{"formula": "(NH4)2SO3·H2O", "sg": "P21/c", "xc": "r2SCAN+rVV10", "ΔE(VB1–VB2) [eV]": 0.00}
{"formula": "TaHTeSe", "sg": "R3m, rhombohedral", "xc": "r2SCAN+rVV10", "ΔE(VB1–VB2) [eV]": 0.15}
{"formula": "Tl2TbYS4", "sg": "P2/m", "xc": "r2SCAN+rVV10", "ΔE(VB1–VB2) [eV]": 0.80}
{"formula": "Ca4Cu3Zn2As5", "sg": "P63/mmc, hexagonal", "xc": "DFT-r2SCAN", "ΔE(VB1–VB2) [eV]": 0.00}
{"formula": "Na2TiOS2", "sg": "P21/c, monoclinic", "xc": "DFT-r2SCAN", "ΔE(VB1–VB2) [eV]": 0.00}
{"formula": "Li2SrSiO4", "sg": "I-42m, tetragonal", "xc": "DFT-r2SCAN", "ΔE(VB1–VB2) [eV]": 0.11}
{"formula": "KLa(NH2)4", "sg": "C2/c, monoclinic", "xc": "DFT-r2SCAN", "ΔE(VB1–VB2) [eV]": 0.06}
{"formula": "Mg9Si5", "sg": "R-3, rhombohedral", "xc": "DFT-r2SCAN", "ΔE(VB1–VB2) [eV]": 0.00}
{"formula": "BiAsO4", "sg": "P21/c, monoclinic", "xc": "DFT-r2SCAN", "ΔE(VB1–VB2) [eV]": 0.11}
{"formula": "Ra2Ca2Bi2S", "sg": "I4/mmm, tetragonal", "xc": "r2SCAN+rVV10", "ΔE(VB1–VB2) [eV]": 0.00}
{"formula": "GaSbO4", "sg": "I41md, tetragonal", "xc": "DFT-r2SCAN", "ΔE(VB1–VB2) [eV]": 0.53}
{"formula": "Cs3Bi2Br6Cl3", "sg": "P-3m1, trigonal", "xc": "r2SCAN+rVV10", "ΔE(VB1–VB2) [eV]": 0.53}
{"formula": "LiInS2", "sg": "Pna21, orthorhombic", "xc": "DFT-r2SCAN", "ΔE(VB1–VB2) [eV]": 0.00}
{"formula": "alpha-TeO2", "sg": "P41212", "xc": "DFT-r2SCAN", "ΔE(VB1–VB2) [eV]": 0.04}
{"formula": "CaYAgTe2Se", "sg": "Cmcm, orthorhombic", "xc": "r2SCAN+rVV10", "ΔE(VB1–VB2) [eV]": 0.03}
{"formula": "Ge3O4", "sg": "Pbam, orthorhombic", "xc": "DFT-r2SCAN", "ΔE(VB1–VB2) [eV]": 0.05}